HSE06 gives the (101) surface of FeCu2Al4 (space group I4/mmm) (3.8 Å film) (remark: doubtful: it includes the strain energy of another functional's geometry) a surface energy of 1.60 J/m2.